Computed values

Crystal, Case, Method, Remark, net spin magnetic moment per cell [μ_B], Highest spin moment of any atom [μ_B]
cubic CaMn₇O₁₂, "O-site F, 4.17% F", HSE06, not the ground state, 55, 3.614